Ag3 Ga1 Se4 Sr1 (Pnma, No. 62) | r2SCAN | heat of formation: -0.8 eV per atom
Mn1 Te3 Y1 (Cmcm, No. 63) | HSE06+D3 | heat of formation: -1.1 eV per atom
Al2 Au1 Cr1 (P-3m1, No. 164) | r2SCAN | heat of formation: -0.3 eV per atom
HfZn3 (R-3m) | r2SCAN | heat of formation: -0.2 eV per atom
1T-HfS2 (P-3m1), no spin | r²SCAN+rVV10 | heat of formation: -1.8 eV per atom
NaAuHfO3 (C2/m), no spin | r2SCAN | heat of formation: -2.4 eV per atom
As2 Be2 O7 (P-1, No. 2) | r2SCAN | heat of formation: -1.8 eV per atom
Ga4 O5 (Cm, No. 8) | r2SCAN | heat of formation: -1.9 eV per atom